Task: estimate the DD-PBE0 on HSE06 geometries result for zinc on the lanthanum site (Zn(La)) in hexagonal La2O3 (charge -2, spin 1/2, about Cs symmetry, nucleus: La with 7 O at 2.38 to 2.82 Å, 3.73 Å from the atom with the most spin, mean of 3 alike) (remark: this charge is never the stable one; the isotropic part lacks core polarization).
Answer: A_iso(¹³⁹La) 34.0 MHz and anisotropic HF constant b of ¹³⁹La (defined by A∥ = a + 2b) 5.00 MHz